Simulation summary

Task: estimate the BEEF-vdW result for trigonal MoTiS$_{3}$Se (P3m1).
Answer: V/N 21 Å³/atom